Calculated properties

HLE17 predicts that a (110) slab of Mg4Ag5Bi [P4/mmm, #123] (4.8 Å thick film) (remark: doubtful) has a DOS within ~0.2 eV of E_F of 0.415 states/eV per atom. HSE predicts that a (100) slab of BaZn2AlSn [I4mm, #107] (4.6 Å thick film) has a DOS within ~0.2 eV of E_F of 0.415 states/eV per atom. rev-vdW-DF2 predicts that LaCoGeN [P4/nmm, #129] has a DOS within ~0.2 eV of E_F of 0.492 states/eV per atom. r2SCAN+rVV10 gives ScAl2Si2 [P-3m1, #164] a DOS within ~0.2 eV of E_F of 0.343 states/eV per atom. GGA-PBEsol predicts that a (10-10) slab of Hf3Co2Zn3 [P-62m, #189] (17.4 Å thick film) has a DOS within ~0.2 eV of E_F of 0.700 states/eV per atom. WC predicts that SrCuGe [P-6m2, #187] has a DOS within ~0.2 eV of E_F of 0.597 states/eV per atom and an average band velocity magnitude at E_F of 4.905 10⁵ m/s. TM gives RbMoTeO6 [P312, #149] a DOS within ~0.2 eV of E_F of 0.218 states/eV per atom. HSEsol gives a (001) slab of Ti5C4O [Immm, #71] (15.2 Å thick film) a DOS within ~0.2 eV of E_F of 0.201 states/eV per atom. r²SCAN gives a (110) film of MnFe2PdNi2 (about 7 Å thick) a DOS within ~0.2 eV of E_F of 0.597 states/eV per atom, a spin polarisation of the electronic states near the Fermi level of -53.65 % and a largest atomic spin magnetic moment of 4.292 μ_B. BLYP gives a (10-10) slab of MgAu2AgAl2 [P-3m1, #164] (7.8 Å thick film) a DOS within ~0.2 eV of E_F of 0.250 states/eV per atom. GGA-PBEsol gives a (110) slab of Ti3Ta2Ru4Co [P4mm, #99] (8.6 Å thick film) a DOS within ~0.2 eV of E_F of 0.764 states/eV per atom. r²SCAN predicts that a (010) slab of TiCoNi2Al2 [Cmmm, #65] (12.4 Å thick film) has a DOS within ~0.2 eV of E_F of 0.481 states/eV per atom. r²SCAN predicts that a (110) slab of Sr5MgIn4 [P4/mmm, #123] (5.7 Å thick film) has a DOS within ~0.2 eV of E_F of 0.755 states/eV per atom. GGA-PBEsol gives a (11-20) slab of LaGa2Ge2 [P-3m1, #164] (4.4 Å thick film) (remark: doubtful) a DOS within ~0.2 eV of E_F of 0.367 states/eV per atom. HISS predicts that a (001) slab of Lu5Ir2 [C2/c, #15] (7.0 Å thick film) has a DOS within ~0.2 eV of E_F of 0.648 states/eV per atom. GGA-PBEsol gives the (100) surface of ScPd7Ga2 [I4/mmm] (6.0 Å film) a DOS within ~0.2 eV of E_F of 0.415 states/eV per atom.